We ran DFT (PBEsol) on Au2Pb (space group Fd-3m) (-2% biaxial strain in the (001) plane) and found that its D_calc is 16.09 g/cm3, its mean nearest-neighbour distance is 2.918 Å, its shortest Au nearest-neighbour distance is 2.755 Å, its maximum first-shell Au–neighbour separation r_max is 2.824 Å and its perpendicular strain ε⊥ along the (001) normal is 2.830 %.

We ran rigid-ion Morse (force field) on Ba2SnZrO6 (space group P4/mmm) and found that its VRH shear modulus G is 97.80 GPa, its modulus of elasticity (Hill average) is 245.3 GPa, its stiffness matrix element C11 is 292.9 GPa, its stiffness matrix element C12 is 112.6 GPa, its stiffness matrix element C13 is 89.92 GPa and its stiffness matrix element C33 is 324.2 GPa.

We ran DFT (PBE) on Cu2NiO3 (space group P42/mmc) (-1.2% strain applied along the [110] axis) and found that its mean atomic volume is 11 A^3/atom.

We ran GFN1-xTB (tight binding) on Sn3Ge7 (space group R3m) and found that its lowest optical phonon frequency at Γ (imaginary shown as negative) is 27.86 cm-1.

We ran r2SCAN0 on Cs2TeSe2 (space group Cmc21) (+1.6% strain applied along the [010] axis) and found that its calculated band gap is 2.4 eV.

When Mn3RhN (space group Pm-3m) (under 6 GPa) is calculated with PBE+rVV10L, the mean atomic volume is 10 A^3/atom.

We ran HSE06@PBE on Hf3ZrO8 (space group Pmm2) (under 4 GPa) and found that its calculated Eg^dir is 6.528 eV.

When TaSiC2 (space group R3m) is calculated with r2SCAN meta-GGA (remark: doubtful: it includes the strain energy of another functional's geometry), the E_f is 0.0 eV atom⁻¹.

When B20 MnSi (space group P213) (+0.8% uniaxial strain along [111]) is calculated with DFT (PBEsol), the DOS within ~0.2 eV of EF is 0.673 states/eV per atom, the spin polarisation in the vicinity of the Fermi level is -39.71 %, the max. atomic spin moment ms is 0.990 Bohr magnetons, the total energy per atom referenced to zero strain is 0.774 meV atom⁻¹ and the uniaxial stress σ (positive in tension) is 2.974 GPa. Measurements on unstrained MnSi (B20, P213) find an ordered moment of 0.4 μB (for Mn, approximate, helical ordered state).

When Be12Pt (space group I4/mmm) (+0.75% strain applied along the [001] axis) is calculated with DFT (PBEsol), the DOS within ~0.4 eV of EF is 0.151 states/eV per atom.

When 2H-WS2 (space group P63/mmc) (-1.5% uniaxial strain along [11-20]) is calculated with r2SCAN+D3(BJ) (remark: doubtful), the conduction-band effective mass is 0.52 m0.

When cubic Rb2SiF6 (space group Fm-3m) is calculated with r2SCAN meta-GGA, the mean atomic volume is 16 A^3/atom.

When Sn3Pb3C4Ge2 (space group P3m1) (under 3 GPa) is calculated with DFT-LDA, the DOS within ~0.4 eV of EF is 0.197 states/eV per atom.

We ran r2SCAN meta-GGA on YScInN3 (space group C2/m) and found that its mean atomic volume is 13 A^3/atom.

We ran MEAM (force field) on PtNi3 (space group C2/m) and found that its mean atomic volume is 12 A^3/atom.

We ran DFT (PBEsol) on SrTiN2 (space group P4/nmm) (under 5 GPa) (remark: doubtful) and found that its total (electronic + ionic) dielectric constant is 29.